Calculated properties

compound  method  remark  result
Ba3Be–a-Al2O3 interface  r2SCAN with HSE06 band edges  a learned potential made the glass; doubtful  Schottky barrier Φp 5.089 eV
Y2In on 4H-SiC(0001)  r2SCAN with HSE06 band edges  this method failed its lab check  Schottky barrier Φn 0.40 eV; Schottky barrier Φp 2.74 eV